Simulation summary

r2SCAN+rVV10 gives BaAg₂SnTe₃S (space group P1) a main component Vzz of the EFG tensor at S of 11.5 ×10²¹ V/m², a η of the EFG at S of 0.69, a S NQCC (absolute value) of 19.3 MHz and a highest-frequency S NQR line of 10.4 MHz.
hybrid DFT (HSE06) gives RbAgThTe₃ (space group Cmcm) a computed minimum direct band gap of 1.94 eV, a computed SOC-corrected band gap of 1.65 eV and a computed minimum direct band gap with spin-orbit coupling of 1.77 eV.